First-principles data

Q: What does HSE give for interstitial H atom in the vicinity of the a-Al2O3/a-InGa3Zn2O8 interface (distance to interface 2 = 1.4 Å, in a-InGa3Zn2O8, CN(O) = 1 at q = +1, CN(Ga) = 2 at q = -1) (remark: one site in one model; a metastable level; the glass itself may hold the carrier; this method missed its lab check)?
A: The (0/-1) charge transition level above the VBM of amorphous InGa3Zn2O8 is 1.96 eV, the trap level (0/-1) below EC of a-InGa3Zn2O8 is 0.90 eV, the (0/-1) charge transition level above the VBM of amorphous Al2O3 is 1.58 eV and the trap level (0/-1) below EC of a-Al2O3 is 3.86 eV.

Task: estimate the HSE result for V_O–H complex near the a-HfO2/a-InGa3Zn2O8 interface (at a depth of 2.0 Å in amorphous HfO2 from interface 1) (remark: one site in one model; one charge is only metastable; the passivant doesn't stay bonded at the defect; includes a wider rearrangement of the stack; this method missed its lab check).
Answer: (+3/+1) charge transition level above the VBM of amorphous InGa3Zn2O8 4.08 eV